Simulation summary

Calculations on N2H8AtCl (F-43m) (at 6 GPa) with PBEsol+SOC yield a volume of 9.7 Å³ per atom.

Calculations on Na2CuAs (Cmcm, no. 63) (+2% uniaxial strain along [001]) with GGA-PBEsol yield a volume of 20.7 Å³ per atom.

With PET-OMat-S (machine-learned potential), we obtain for TaAg2 (Cmcm) a volume of 17.6 Å³ per atom.

With r²SCAN, we obtain for SrCaMgPAs (Cmc2_1, no. 36) a volume of 26.0 Å³ per atom.

With r²SCAN, we obtain for Rb2ZrClI3Br2 (Cm, no. 8) (+3% uniaxial strain along [001]) a volume of 39.7 Å³ per atom.

With r²SCAN, we obtain for ScNaTe2 (R3m, no. 160) a volume of 32.2 Å³ per atom.

With MACE-MPA-0 (machine-learned potential), we obtain for BaIr2Pd (R3m, no. 160) a volume of 24.1 Å³ per atom.

Calculations on Mo3Au2 (I4/mmm, no. 139) with GGA-PBEsol yield a volume of 16.0 Å³ per atom.

Calculations on Co6Zn3SiGe2 (Cmmm) with MACE-MPA-0 (machine-learned potential) yield a volume of 11.6 Å³ per atom.

With GGA-PBEsol, we obtain for ordered Hg0.25Cd0.75O (Pmmm, no. 47) (+1.5% uniaxial strain along [010]) a volume of 13.3 Å³ per atom.

With r2SCAN-L, we obtain for MgRuPdIn (F-43m, no. 216) (-0.8% biaxial strain in the (111) plane) a volume of 16.1 Å³ per atom.

Calculations on ordered InP0.8Sb0.2 (Cm, no. 8) (+3% uniaxial strain along [100]) with Hartree-Fock yield a volume of 28.9 Å³ per atom.

Calculations on BeHgPb2As4 (I-42m, no. 121) with HSE yield a volume of 26.3 Å³ per atom.

Calculations on Al4Se3S3 (P1) with AM05 yield a volume of 23.6 Å³ per atom.

With r2SCAN+D3(BJ), we obtain for BiInSb2S6 (R3m, no. 160) a volume of 24.2 Å³ per atom.

Calculations on Mg4GaSn (P4/mmm) with rVV10 yield a volume of 24.9 Å³ per atom.